## wurtzite AlN, migration of the hydrogen interstitial, path: the lowest for long-range travel within one plane, charge +1
r2SCAN meta-GGA results
remark: a rival form or path lies close; not checked against measurements
pressure derivative of the migration barrier, dE_m/dP: -3.8 Å³
strain derivative of the migration barrier for biaxial strain in the (001) plane (tensile positive): 113 meV/%
lowest (signed) strain coefficient of the migration energy among orientations, under uniaxial tension along [100]: 7 meV/%
maximum strain derivative of the migration barrier over orientations, uniaxial stress along [100] (tensile strain positive): 107 meV/%

## fluorinated β-Ga2O3(010), θ(F) = 11.6 nm⁻², reaction GaBr2* + F* → Ga vacancy + GaFBr2(g) at a top Ga atom (originally bonded to 3 F and 2 O), lateral cell area of 1.37 nm²
HSE06-D3(BJ)//r2SCAN+rVV10 results
remark: not checked against measurements; a state may be metastable; the surface is metastable, as it has a lower form
E_des(etch product): 4.13 eV

## InGaZnO4 in the amorphous phase, O atom (neighbours Ga at 1.85 Å (which has 4 O), Ga at 1.96 Å (5 O), In at 2.16 Å (5 O)), quenched structure 1, no defects, broadening of 1 eV, energy axis shifted so the ZnO peak matches experiment
r2SCAN with half a core hole results
remark: such values missed their lab check; a learned potential made the glass
O K-edge absorption onset at a cross section of 0.25 Mb: 532.53 eV
centre of gravity of the oxygen K-edge X-ray absorption spectrum over 528–548 eV: 538.84 eV
energy of the 1st of 2 peaks in the oxygen K-edge X-ray absorption spectrum: 535.3 eV
E_peak (O K-edge XAS, 2nd of 2 peaks): 543.5 eV

## Al-doped antipolar orthorhombic Pbca HfO2 with 6.25% Al on the cation sites and 1.56% charge-compensating O vacancies on the O sites, -1% biaxial strain relative to the polar phase's (001) plane, lowest-energy orientation for this phase, one Hf30Al2O63 SQS cell
HSE06 on r2SCAN+rVV10 geometries results
remark: not checked against measurements
calculated energy band gap (counting any defect levels): 5.3 eV

## gas-phase dissociative electron attachment e⁻ + IrCp(C2Me2)(CO) → Ir(C2Me2)(CO) + Cp⁻, C2Me2: 2-butyne
B2GP-PLYP-D3(BJ)//ωB97X-D3(BJ) results
remark: not checked against measurements
thermochemical reaction threshold ΔE(0 K): 2.22 eV

## PbS (space group Fm-3m, No. 225), (110) face, uppermost S in a slab model cut with steps, 16.9 Å thick, lateral cell dimensions 5.98 by 8.45 Å
r2SCAN meta-GGA results
remark: may depend on the slab's thickness
net Bader charge: -1.02 e
nearest S–Pb separation: 2.73 Å

## one additional C atom incorporated in an amorphous Ta4N5 matrix, in one cell, at the most stable site, with nearby atoms Ta 2.10, Ta 2.15, Ta 2.19, Ta 2.22, Ta 2.26 Å away
r2SCAN meta-GGA results
remark: a learned potential made the glass
ν_min of the three C modes (host fixed): 531 cm-1
intermediate of the three vibrational eigenfrequencies of the C atom in a static host: 599 cm-1
ω_max of the three C vibrational modes in the frozen-host approximation: 759 cm-1

## polar orthorhombic (Pca21) HfO2 with Y on 6.25% of the cation sites and F on 3.12% of the anion sites, stress-free, one quasi-random Hf30Y2O62F2 cell, single domain, axis 1 the long one and 3 along the polarization as counted from fluorite
r2SCAN meta-GGA results
remark: not checked against measurements
stress-form piezoelectric constant (e33): -1.25 C/m²
stress-form piezoelectric constant (e31): -1.77 C/m²
stress-form piezoelectric constant (e32): -1.42 C/m²
stress-form piezoelectric constant (e15): -0.30 C/m²
stress-form piezoelectric constant (e24): 0.60 C/m²

## Ir(211): cyclo[C(CF3)CHC(CF3)OSiHO]* → cyclo[C(CF3)CHC(CF3)OSiO]* + H*
RPBE//rev-vdW-DF2 results
remark: not checked against measurements
reaction energy E_rxn, non-interacting separate adsorbates: -0.60 eV

## Cl⁻ production by DEA to gas-phase MoClBr with MoBr as the neutral fragment
ωB97M-V//ωB97X-D3(BJ) results
remark: not checked against measurements
thermochemical reaction threshold ΔE(0 K): 0.31 eV

## tricarbonyl(2,3-dimethylbutadiene)ruthenium adsorbed on hydroxylated monoclinic HfO2(-111), with 2.3 terminal OH and 2.3 bridging OH per nm², molecular adsorbate, areal density 0.76 nm⁻²
r2SCAN+rVV10 results
shortest bond length between an O atom of the adsorbate and an Hf atom of the surface: 2.48 Å
largest Ru-C bond length change upon adsorption: -0.024 Å
largest C-O bond length change upon adsorption: 0.012 Å

## a-SiO2 terminated by OH at an areal density of 4.1 nm⁻², band of the Si-O stretch of OH bonded to Si (mixed with the motion of the slab's own bonds; 2 modes per cell) at the reacting site after the step O-H* + O-SiMe2(NMe2)* → (O)2SiMe2* + HNMe2 (earlier: SiMe2(NMe2)2 binds at O-H and loses NMe2 as HNMe2), lateral cell size 1.5 nm²
r2SCAN+rVV10 results
remark: one small patch, and a learned potential made the glass; the product may have lower forms
bond length averaged over the stretching bonds: 1.611 Å
axial component of the bond's Cartesian interatomic force constant: 29.6 eV/Å²
relative contribution of the named vibration to the band: 54 %

## 5-layer stack of WSe2 in AbA BcB CbC BcB CbC stacking, stacking listed bottom to top, anions in uppercase
rev-vdW-DF2 results
remark: not checked against measurements
average electrostatic potential at the atoms of layer 2 relative to those of layer 1 (layers numbered from the bottom): -41.9 mV
average electrostatic potential at the atoms of layer 3 relative to those of layer 2 (layers numbered from the bottom): -1.0 mV
average electrostatic potential at the atoms of layer 4 relative to those of layer 3 (layers numbered from the bottom): -0.1 mV
average electrostatic potential at the atoms of layer 5 relative to those of layer 4 (layers numbered from the bottom): -9.7 mV

## amorphous 3:1:1 indium-gallium-zinc oxide, O atom (bonded to 3 In and 1 Zn at 2.06 to 2.36 Å), quenched, defect-free, sample ID 1
r2SCAN with semicore states results
remark: such values missed their lab check; a learned potential made the glass
electric quadrupole coupling constant C_Q of the O-17 nucleus: 2.07 MHz

## two-atom system of uncharged He and Au in free space, lowest state found, E(AB) − E(A) − E(B)
scalar-relativistic Hartree-Fock results
remark: not checked against measurements
interaction energy at a separation of 0.35 Å: 718.2 eV
interaction energy at a separation of 0.4 Å: 506.8 eV
interaction energy at a separation of 0.45 Å: 364.0 eV
interaction energy at a separation of 0.5 Å: 265.8 eV
interaction energy at a separation of 0.6 Å: 148.3 eV
interaction energy at a separation of 0.7 Å: 87.11 eV

## 4H-SiC, complex formed by boron on the silicon site and a carbon vacancy (B_Si–V_C), 4H polytype, charge -1, C1 symmetry, local vibrational mode: the 2nd highest of 2, mostly of atoms other than the defect's B, in a phonon gap
r2SCAN meta-GGA results
kinetic energy fraction of the mode localized on a C neighbor at 1.64 Å from the defect B: 0.35
kinetic energy fraction of the mode localized on a C neighbor at 1.65 Å from the defect B: 0.26
KE(defect B)/KE(mode): 0.04

## clean Si(001)-2×1, strained by −3.0% in its plane, reaction Ge2H6(g) → GeH3* + GeH3* (dissociative adsorption; the two halves go to facing atoms of two dimer rows) at whichever two nearby dimer atoms give the lowest path (bare Si and bare Si), 2.22 nm² cell
HSE06-D3(BJ)//r2SCAN+rVV10 results
remark: not checked against measurements
energy of adsorption before reaction, with negative values for bound states: -0.92 eV
energy of the product at the best site found, relative to the separated reactants: -2.72 eV

## w-GaN:In with In at 33.3% of cation sites, (0001) film, ε_xx = ε_yy = +2%, single SQS cell (Ga32In16N48)
r2SCAN+rVV10 results
remark: not checked against measurements
longitudinal sound velocity v_33^D: 6.93 km/s

## gaseous SnMe3(CH2tBu), name: trimethyl(neopentyl)tin
ωB97M-V//ωB97X-D3(BJ) results
C 2p character of the vertically ionized orbital: 70 %
Sn 5p character of the vertically ionized orbital: 17 %
H 1s character of the vertically ionized orbital: 8 %
RMS radius of the orbital vacated by vertical ionization: 2.1 Å

## the reaction Co(tmeda)* → Co(CH3N(CH2)CH2CH2N(CH3)CH3)* + H* on Co/Si-terminated CoSi(100), tmeda: tetramethylethylenediamine
r2SCAN+rVV10//rev-vdW-DF2 results
remark: the same calculation in rev-vdW-DF2 missed its lab check; the slab's lower magnetic state isn't used
activation energy (E_a) relative to the adsorbed reactant state: 0.47 eV

## M-phase (P21/c) Hf0.5Zr0.5O2 (111) film with 5 layers of metal ions and vacuum on both sides, Hf and Zr on alternating planes, each surface covered with 3 H2O per 49 Å² cell
r2SCAN+rVV10 results
remark: not checked against measurements; sensitive to the arrangement of H
ECN of cation layer 1 from the higher-vacuum-level face: 6.5
ECN of cation layer 2 from the higher-vacuum-level face: 6.7
ECN of cation layer 3 from the higher-vacuum-level face: 6.7
ECN of cation layer 4 from the higher-vacuum-level face: 6.7
ECN of cation layer 5 from the higher-vacuum-level face: 6.5

## polar orthorhombic (space group No. 29) Hf0.5Zr0.5O2 co-substituted with Al (6.25% of cation sites) and Si (3.12% of cation sites) plus compensating O-site vacancies (1.56% of O sites), fully relaxed, single Zr15Hf14Al2SiO63 SQS
r2SCAN+rVV10 results
remark: the polar phase is strongly distorted
volume per cation site: 33.02 Å³
mean anion polar displacement (fluorite reference): 0.194 Å

## gas-phase reaction SiHEt3 → SiHEt2 + Et
ωB97M-V//PBE0-D3(BJ) results
ΔH_diss(298 K) of the bond: 370.5 kJ mol⁻¹
Δ_rG (298 K, 1 bar): 310 kJ mol⁻¹
Δ_rG (500 K, 1 bar): 268 kJ mol⁻¹
Δ_rG (700 K, 1 bar): 227 kJ mol⁻¹

## two-atom system of uncharged Cl and Ta in free space, lowest state found, E(AB) − E(A) − E(B)
scalar-relativistic PBE0 results
remark: not checked against measurements
interaction energy at a separation of 0.3 Å: 7244.9 eV
interaction energy at a separation of 0.35 Å: 4837.9 eV
interaction energy at a separation of 0.4 Å: 3347.5 eV
interaction energy at a separation of 0.45 Å: 2356.3 eV
interaction energy at a separation of 0.5 Å: 1685.8 eV
interaction energy at a separation of 0.6 Å: 920.9 eV